DFT results

Q: What does r2SCAN meta-GGA give for Ag2ZnGa2S5 (Cm)?
A: The E_f is -0.68 eV atom⁻¹.

Task: estimate the HSEsol result for MnNbGaC (P-6m2, hexagonal).
Answer: atomic volume 13.2 Å³ per atom

Task: estimate the PET-OMat-S (machine-learned potential) result for Co2Sn3 (R-3c, rhombohedral).
Answer: E_f -0.02 eV atom⁻¹

Q: What does r2SCAN meta-GGA give for Cs2TaBr4I2 (I4/mmm, tetragonal)?
A: The atomic volume is 38.7 Å³ per atom.

Task: estimate the r2SCAN+D3(BJ) result for 3R-Lu2CCl2 ([1-100] axis strained uniaxially by +1%).
Answer: atomic volume 20.2 Å³ per atom

Q: What does DFT-LDA give for In4Bi (P-3m1, trigonal)?
A: The atomic volume is 26.5 Å³ per atom.

Q: What does PET-OMat-S (machine-learned potential) give for Co5In2Ni (R3m, rhombohedral) (ε_biax = -2% in the (10-10) plane)?
A: The atomic volume is 13.6 Å³ per atom.

Q: What does HSE06 hybrid DFT give for VWMn4 (P-3m1)?
A: The computed energy band gap is 0.00 eV.

Task: estimate the HSE06 hybrid DFT result for Cd3ZnS3Te (P3m1, trigonal) (at 4 GPa).
Answer: computed energy band gap 0.68 eV

Q: What does HSE12s give for In2GaSb3 (C2/m, monoclinic) (ordered C2/m structure) (remark: doubtful: it includes the strain energy of another functional's geometry)?
A: The relative energy vs. Immm ordering is -5.288 meV atom⁻¹.

Task: estimate the r2SCAN meta-GGA result for Sr2Pd3ZnGa4 (P-4m2, tetragonal).
Answer: E_f -0.66 eV atom⁻¹

Task: estimate the r2SCAN meta-GGA result for HfAgZn2 (Fm-3m).
Answer: crystallographic density Dx 10.61 g cm⁻³, average nearest-neighbor distance 2.768 Å, a 6.392 Å and average Hf-site bond length (8 nearest neighbors) 2.768 Å

Task: estimate the HSE06 hybrid DFT result for Sb2B2P3As (P3m1, trigonal) (remark: without LO-TO splitting).
Answer: top zone-centre optical mode 841 cm-1

Q: What does r2SCAN meta-GGA give for Au2GeS3 (Imm2, orthorhombic) (remark: doubtful: it includes the strain energy of another functional's geometry)?
A: The E_f is -0.05 eV atom⁻¹.

Task: estimate the PET-OMat-S (machine-learned potential) result for Ru6Ga5Sn (Cmmm, orthorhombic) (remark: without LO-TO splitting).
Answer: top zone-centre optical mode 240 cm-1

Task: estimate the r2SCAN+SOC result for Ti4InSnC2 (P-6m2).
Answer: E_f -0.84 eV atom⁻¹

Q: What does GGA-PBEsol give for SnCd5S2Se4 (C2/m, monoclinic) (constrained to the SnGe5S2Se4 lattice)?
A: The computed energy band gap is 0.00 eV.

Task: estimate the PET-OMat-S (machine-learned potential) result for Y3TiN (Pm-3m, cubic).
Answer: lowest ω_opt(Γ) (< 0 if imaginary) 127.3 cm-1

Task: estimate the M05 result for 15R-zinc sulphide.
Answer: computed minimum direct band gap 4.376 eV
In experiments on ZnS (zincblende, F-43m), the band gap is 3.8 eV (direct).

Task: estimate the MACE-MPA-0 (machine-learned potential) result for MgSc4Co5 (P4/mmm).
Answer: lowest ω_opt(Γ) (< 0 if imaginary) 61.36 cm-1

Task: estimate the r2SCAN meta-GGA result for Hf2Ru (I4/mmm) (on the lattice of Nb2Ru).
Answer: computed energy band gap 0.00 eV

Task: estimate the HSE06+D3 result for ScSb3Se4Te2 (Cm, monoclinic) ([010] axis strained uniaxially by -2%).
Answer: longest Se–X distance (X = first-shell neighbor) 3.286 Å

Task: estimate the r2SCAN meta-GGA result for VCrIr6 (P4/mmm, tetragonal).
Answer: E_f -0.38 eV atom⁻¹

Task: estimate the PBEsol+DMFT result for TiTa3B4 (Pmm2, orthorhombic) ([001] axis strained uniaxially by -2.4%).
Answer: largest long-lived d-shell local moment in the paramagnetic state 0.058 μ_B, largest instantaneous d-shell magnetic moment 1.559 μ_B and quasiparticle mass renormalisation 1.028